Q: What does SevenNet-0 (machine-learned potential) give for Y2RePt3Si4 (P-4m2)?
A: The bulk modulus B0 is 164 GPa.